1. sapphire (Al2O3), complex formed by F incorporated on the O sublattice and the H interstitial, charge -1, spin 1/2, about C1 symmetry, nucleus: Al with 1 H at 1.58 Å and 5 O at 1.88 to 2.15 Å, 3.6 Å from the atom with the most spin: HSE (remark: this charge is never the stable one) quadrupole coupling eQVzz/h of ²⁷Al -14.6 MHz, field-gradient asymmetry η 0.56, net spin on the atom (in its Voronoi cell) 0.041 electrons, net s spin on the atom (in its PAW sphere) 0.030 electrons, net p spin on the atom (in its PAW sphere) 0.022 electrons, net d spin on the atom (in its PAW sphere) 0.006 electrons
2. wurtzite AlN, N-on-Al antisite, charge -3, spin 1/2, about C1 symmetry, nucleus: Al with 5 N at 1.83 to 2.17 Å, 1.97 Å from the atom with the most spin: DD-PBE0 on HSE06 geometries quadrupole coupling eQVzz/h of ²⁷Al -7.75 MHz, net spin on the atom (in its Voronoi cell) 0.001 electrons